When CuPTe3 in #136 (-1.5% biaxial strain in the (001) plane) is calculated with r²SCAN, the strain normal to the (001) plane is 1.556 %.
When Ta2Ni3 in #129 (-0.5% biaxial strain in the (001) plane) is calculated with r²SCAN, the strain normal to the (001) plane is 0.445 %.
When ZrAl3-type Pd3In (+1% biaxial strain in the (001) plane) is calculated with r²SCAN, the strain normal to the (001) plane is -1.501 %.
When Nb5MoCo4 in #123 (-1.5% biaxial strain in the (001) plane) is calculated with r²SCAN, the strain normal to the (001) plane is 1.433 %.
When Sr4Au3Sb in #139 (+2% biaxial strain in the (001) plane) is calculated with r²SCAN, the strain normal to the (001) plane is -1.453 %.
When Hf5Os4Co in #123 (+1.5% biaxial strain in the (001) plane) is calculated with PBEsol, the strain normal to the (001) plane is -0.917 %.
We ran r²SCAN on Pd7PbP2 in #139 (-2.4% biaxial strain in the (001) plane) and found that its strain normal to the (001) plane is 2.828 %.
We ran r²SCAN on In4Al2Sb3As3 in #115 (-1.2% biaxial strain in the (001) plane) and found that its strain normal to the (001) plane is 1.225 %.
When Ni8CuRhAl10 in #139 (+1.5% biaxial strain in the (001) plane) is calculated with r²SCAN, the strain normal to the (001) plane is -1.904 %.
We ran r²SCAN on Ba2CaRuSe6 in #87 (+1.2% biaxial strain in the (001) plane) and found that its strain normal to the (001) plane is -0.577 %.
When SrZrSb in #139 (+3.6% biaxial strain in the (001) plane) is calculated with r²SCAN, the strain normal to the (001) plane is -3.027 %.
When Nb5Te2 in #139 (-1% biaxial strain in the (001) plane) is calculated with r²SCAN+D3(BJ), the strain normal to the (001) plane is 0.811 %.
We ran r²SCAN on RhPt2Cu4Ni in #139 (-0.5% biaxial strain in the (001) plane) and found that its strain normal to the (001) plane is 0.787 %.
We ran r²SCAN on TaPd in #129 (-1.5% biaxial strain in the (001) plane) and found that its strain normal to the (001) plane is 1.946 %.
We ran r²SCAN on Ir3Pt2Al5 in #123 (-2% biaxial strain in the (001) plane) and found that its strain normal to the (001) plane is 2.782 %.
We ran HSE06 on Co2WSi3 in P-4m2 (+1.6% biaxial strain in the (001) plane) and found that its strain normal to the (001) plane is -1.198 %.